First-principles data

r2SCAN run on Pt4ZnSi3 [Pm] finished: ⟨q_Bader⟩(Pt) = -1.10 e, ⟨q_Bader⟩(Zn) = 0.58 e, ⟨q_Bader⟩(Si) = 1.28 e